hybrid DFT (HSE06) run on InGa₂AlSe₆ [C2/c, no. 15], (110) slab, film thickness 8.4 Å finished: surface formation energy = 0.2 J/m2